{"formula": "MgTi3Ni4", "sg": "R-3m", "xc": "DFT-r2SCAN", "remark": "the magnetic order is undecided", "net magnetic moment μ [μ_B/atom]": 0.00}